DFT results

r2SCAN+rVV10 + transition-state theory with a kT/h prefactor gives an O vacancy near the SiO2/GaN interface, polar faces of GaN (1.1 Å into the amorphous SiO2 from interface 2, the N face, (000-1), of GaN against SiO2, total charge 0, reaction: Si-Si + H2O → Si-OH + H-Si) (remark: one path at one site in one model; an end point may not be fully relaxed; not checked against measurements) a log10 of the zero-point-corrected forward rate per second (at 125 °C) of -10.1 and a log10 of the zero-point-corrected forward rate per second (at 400 °C) of -0.5.